Computed values

We ran LDA on FePd7 (Fm-3m, cubic) (ε_biax = +2.25% in the (110) plane) and found that its DOS near EF (about ±0.2 eV) is 1.351 states/eV per atom, its spin polarisation near the Fermi level is -27.12 %, its largest on-site spin moment is 3.306 μB, its spin-orbit-induced magnetic anisotropy energy (positive for an easy axis) is -0.003 meV atom⁻¹, its uniaxial magnetocrystalline anisotropy constant Ku (positive for easy axis) is -0.031 MJ/m³ and its orbital moment m_orb of the most strongly magnetic element is 0.076 μB.
We ran rev-vdW-DF2 on rhombohedral Bi (R-3m) (-2% biaxial strain in the (10-10) plane) and found that its DOS near EF (about ±0.2 eV) is 0.108 states/eV per atom.
We ran MS-PBEl on Co4CuAl5 (P4/mmm) and found that its DOS near EF (about ±0.2 eV) is 0.358 states/eV per atom.
When Ca2Cu3AlSn4 (P-4m2, tetragonal) (at the lattice parameters of Ca2Cu3AlGe4) is calculated with GGA-PBEsol, the DOS near EF (about ±0.2 eV) is 0.189 states/eV per atom.
We ran LDA on Cu2PtAl3 (P4/mmm, tetragonal) and found that its DOS near EF (about ±0.2 eV) is 0.249 states/eV per atom.
We ran TM on CdZr3Se (Cmcm, orthorhombic) and found that its DOS near EF (about ±0.2 eV) is 0.822 states/eV per atom.
We ran LDA on Si2Te (Cmcm) and found that its DOS near EF (about ±0.2 eV) is 0.207 states/eV per atom.
When Au2In2Sb (P-3m1, trigonal) is calculated with PBEsol+D3 (remark: doubtful), the DOS near EF (about ±0.2 eV) is 0.382 states/eV per atom.
We ran HSE on Hf2Ti2NbN5 (R-3m, rhombohedral) and found that its DOS near EF (about ±0.2 eV) is 0.268 states/eV per atom.
When vanadium monosulfide (F-43m, cubic) is calculated with vdW-DF-cx, the DOS near EF (about ±0.2 eV) is 0.551 states/eV per atom, the average vF is 3.901 10⁵ m/s, the spin polarisation near the Fermi level is -4.72 % and the largest on-site spin moment is 2.028 μB.
When Ni3Pd2Al (C2/m, monoclinic) (at the lattice parameters of Ni3Cu2Al) is calculated with HSE, the DOS near EF (about ±0.2 eV) is 0.453 states/eV per atom.
We ran HSE on Cu2NiSn (P4/mmm) and found that its DOS near EF (about ±0.2 eV) is 0.294 states/eV per atom and its average vF is 10.14 10⁵ m/s.
We ran r²SCAN on La2Pt3Hg3 (Amm2, orthorhombic) and found that its DOS near EF (about ±0.2 eV) is 0.481 states/eV per atom.
We ran GGA-PBEsol on La3In4Ge2 (C2/m) (+3% biaxial strain in the (001) plane) and found that its DOS near EF (about ±0.2 eV) is 0.456 states/eV per atom, its strain energy per atom is 22.50 meV atom⁻¹ and its average of the two in-plane principal stresses (tension taken as positive) is 4.113 GPa.
When Pd3Cu3Au2 (Cmmm) (+1% biaxial strain in the (001) plane) is calculated with LAK, the DOS near EF (about ±0.2 eV) is 0.369 states/eV per atom.
We ran WC on aluminum monotelluride (Fm-3m, cubic) and found that its DOS near EF (about ±0.2 eV) is 0.428 states/eV per atom and its average vF is 10.22 10⁵ m/s.
We ran GGA-PBEsol on KGaOS (Pmm2, orthorhombic) (at the lattice parameters of KGaOSe) and found that its DOS near EF (about ±0.2 eV) is 0.138 states/eV per atom.
We ran GGA-PBEsol on MgHf3N4 (Pm-3m, cubic) and found that its DOS near EF (about ±0.2 eV) is 0.158 states/eV per atom, its shear modulus (VRH average) is 186.7 GPa, its modulus of elasticity (Hill average) is 451.4 GPa, its elastic tensor component C11 is 548.8 GPa, its elastic tensor component C12 is 113.6 GPa and its elastic tensor component C44 is 168.5 GPa.
We ran SCAN+rVV10 on Sc3Pt2Ga (Immm, orthorhombic) (under biaxial strain of +1% in the (010) plane, other dimensions fixed) and found that its DOS near EF (about ±0.2 eV) is 0.522 states/eV per atom.
We ran GGA-PBEsol on NbRu4Mo5 (P4/mmm) and found that its DOS near EF (about ±0.2 eV) is 1.263 states/eV per atom.
When Zr2Al2C3 (C2/m, monoclinic) is calculated with r²SCAN, the DOS near EF (about ±0.2 eV) is 0.295 states/eV per atom.
When V7Cu (I4/mmm) is calculated with GGA-PBEsol, the DOS near EF (about ±0.2 eV) is 1.186 states/eV per atom.
When CaCu4In2Sn (R-3m, rhombohedral) (at the lattice parameters of CaPd4In2Sn) is calculated with SOGGA, the DOS near EF (about ±0.2 eV) is 0.425 states/eV per atom.
We ran WC on Rb2CuNiCl6 (P-3m1, trigonal) and found that its DOS near EF (about ±0.2 eV) is 0.426 states/eV per atom, its spin polarisation near the Fermi level is 90.81 % and its largest on-site spin moment is 1.370 μB.
We ran GGA-PBEsol on Lu6Al2O (Fm-3m, cubic) (at the lattice parameters of Lu6In2O) and found that its DOS near EF (about ±0.2 eV) is 0.801 states/eV per atom.
When ZrPd5Ga (P4/mmm, tetragonal) (-2% uniaxial deformation along [001]) is calculated with HSE, the DOS near EF (about ±0.2 eV) is 0.146 states/eV per atom and the σ (uniaxial, tension positive) is -3.138 GPa.
When CoNi2Cd (P4/mmm, tetragonal) is calculated with GGA-PBEsol, the DOS near EF (about ±0.2 eV) is 0.965 states/eV per atom, the average vF is 2.761 10⁵ m/s, the spin polarisation near the Fermi level is -63.65 %, the largest on-site spin moment is 1.774 μB, the spin-orbit-induced magnetic anisotropy energy (positive for an easy axis) is -0.046 meV atom⁻¹ and the uniaxial magnetocrystalline anisotropy constant Ku (positive for easy axis) is -0.592 MJ/m³.
When TiCo2PtSi4 (Pm, monoclinic) is calculated with r²SCAN, the DOS near EF (about ±0.2 eV) is 0.453 states/eV per atom.
When La6C2SnSb (Fm-3m, cubic) is calculated with GGA-PBEsol, the DOS near EF (about ±0.2 eV) is 0.642 states/eV per atom, the shear modulus (VRH average) is 41.99 GPa, the modulus of elasticity (Hill average) is 104.4 GPa, the elastic tensor component C11 is 139.9 GPa, the elastic tensor component C12 is 31.65 GPa and the elastic tensor component C44 is 35.40 GPa.
We ran MS1 on AgCu2Sn4 (R-3m, rhombohedral) and found that its DOS near EF (about ±0.2 eV) is 0.397 states/eV per atom.
We ran r²SCAN on Mg3YTe4 (Cmmm, orthorhombic) (ε_biax = +3% in the (001) plane) and found that its DOS near EF (about ±0.2 eV) is 0.358 states/eV per atom, its strain energy per atom is 13.88 meV atom⁻¹ and its average of the two in-plane principal stresses (tension taken as positive) is 2.624 GPa.
We ran TPSS on Pb2SnZnTe4 (P4/mmm, tetragonal) (under 8 GPa) and found that its DOS near EF (about ±0.2 eV) is 0.207 states/eV per atom.